| formula | theory | remark | result |
|---|---|---|---|
| amorphous Zr48Ca25Pd18Ti9 (at.%) | r2SCAN meta-GGA | a learned potential made the glass | gravimetric density 5.172 g/cm^3; mean coordination 12.0; average bond distance 3.243 Å; ΔE_f -0.0905 eV atom⁻¹ |
| amorphous Ta2O5–Bi2O3 (58 mol% Ta2O5, 42 mol% Bi2O3) | r2SCAN with HSE06's shift | a learned potential made the glass | computed E_g (Tauc) 4.07 eV; n (λ = 633 nm) 2.254 |
| amorphous Ge32Te18Se12S38 (at.%) | r2SCAN+rVV10 | a learned potential made the glass | gravimetric density 3.732 g/cm^3; Young modulus 18.8 GPa; mean coordination 2.64; average bond distance 2.361 Å; ΔE_f -0.182 eV atom⁻¹ |
| amorphous Sb60Si9S24Te7 | r2SCAN with HSE06's shift | a learned potential made the glass | n (λ = 1550 nm) 5.031 |
| amorphous Ge35As24Se41 | r2SCAN+D3 | a learned potential made the glass | formation energy E_f -0.0565 eV atom⁻¹ |
| amorphous Nb73Bi27 oxide | r2SCAN+rVV10 | a learned potential made the glass | gravimetric density 5.387 g/cm^3; Young modulus 63.6 GPa; mean coordination of the cations 5.69; average bond distance 2.068 Å; ΔE_f -2.55 eV atom⁻¹ |
| amorphous Ge11As6Se74S9 (at.%) | r2SCAN with HSE06's shift | a learned potential made the glass | n (λ = 1550 nm) 2.520 |
| amorphous Zr50N35Ta10Si5 | r2SCAN meta-GGA | a learned potential made the glass | gravimetric density 7.459 g/cm^3; ΔE_f -1.14 eV atom⁻¹ |
| amorphous Hf59Nb23Ta18 oxide | r2SCAN with HSE06's shift | a learned potential made the glass | computed E_g (Tauc) 4.42 eV |
| amorphous Si60Y34Ti6 oxynitride with 28% N | HSE06 hybrid DFT | a learned potential made the glass | computed E_g (with band tails) 3.67 eV |
| amorphous Co64Fe12Zr9B15 (at.%) | r2SCAN meta-GGA | a learned potential made the glass | gravimetric density 8.058 g/cm^3; mean coordination 12.1; average bond distance 2.506 Å; ΔE_f -0.0298 eV atom⁻¹ |
| amorphous Si20P10Te50S20 | r2SCAN+rVV10 | a learned potential made the glass | gravimetric density 4.079 g/cm^3; Young modulus 17.6 GPa; mean coordination 2.56; average bond distance 2.447 Å; ΔE_f -0.130 eV atom⁻¹ |
| amorphous B0.52Al0.48O0.91N0.39 | r2SCAN with HSE06's shift | a learned potential made the glass | computed E_g (Tauc) 5.35 eV; n (λ = 633 nm) 1.693 |
| amorphous SiO2–Al2O3–La2O3 (54 mol% SiO2, 25.5 mol% Al2O3, 20.4 mol% La2O3) | r2SCAN meta-GGA | a learned potential made the glass | static dielectric constant 11.4 |
| amorphous TiO2–La2O3–HfO2 (56.3 mol% TiO2, 19.8 mol% La2O3, 24 mol% HfO2) | r2SCAN meta-GGA | a learned potential made the glass | static dielectric constant 23.9 |
| amorphous TiO2–ZrO2 (88 mol% TiO2, 12 mol% ZrO2) | r2SCAN+rVV10 | a learned potential made the glass | gravimetric density 4.102 g/cm^3; Young modulus 133 GPa; mean coordination of the cations 5.77; average bond distance 1.972 Å; ΔE_f -3.34 eV atom⁻¹ |